First-principles data

At the r2SCAN level, a neutral palladium vacancy in TiPd3Al in Cmcm shows a net magnetic moment of the vacancy supercell relative to the pristine supercell of 0.00 Bohr magnetons.
According to r2SCAN, a neutral oxygen vacancy in LiNdTi2O6 in Pmc2_1 (remark: 4f moments left out) has a net magnetic moment of the vacancy supercell relative to the pristine supercell of 0.00 Bohr magnetons.
At the r²SCAN+U level, a neutral chromium vacancy in Fe3CrV4O16 in C2 shows a net magnetic moment of the vacancy supercell relative to the pristine supercell of 2 Bohr magnetons.
At the r2SCAN level, a neutral nitrogen vacancy in Sr3FeN3 in P6_3/m shows a net magnetic moment of the vacancy supercell relative to the pristine supercell of 0.89 Bohr magnetons.
At the r2SCAN level, a neutral oxygen vacancy in YBi12O20 in I23 shows a net magnetic moment of the vacancy supercell relative to the pristine supercell of 0.00 Bohr magnetons.
At the r2SCAN level, a neutral magnesium vacancy in Mg2HgTe3 in Cc shows a net magnetic moment of the vacancy supercell relative to the pristine supercell of 0.00 Bohr magnetons.
At the r2SCAN level, a neutral oxygen vacancy in R-Nb2O5 (remark: unsure) shows a net magnetic moment of the vacancy supercell relative to the pristine supercell of 0.00 Bohr magnetons.
At the r2SCAN level, a neutral yttrium vacancy in LaY in R3m shows a net magnetic moment of the vacancy supercell relative to the pristine supercell of 0.07 Bohr magnetons.
According to r²SCAN+rVV10, a neutral Se vacancy in chalcopyrite AgAlSe2 in I-42d has a net magnetic moment of the vacancy supercell relative to the pristine supercell of 0.00 Bohr magnetons.
At the r²SCAN+U level, a neutral titanium vacancy in ZnMnTi2O6 in R3 shows a net magnetic moment of the vacancy supercell relative to the pristine supercell of 2 Bohr magnetons.
According to r2SCAN, a neutral aluminum vacancy in ordered Ga0.5Al0.5N in Pna2_1 has a net magnetic moment of the vacancy supercell relative to the pristine supercell of 3 Bohr magnetons.
According to r2SCAN, a neutral oxygen vacancy in SrAl2O4 in P2_1 has a net magnetic moment of the vacancy supercell relative to the pristine supercell of 0.00 Bohr magnetons.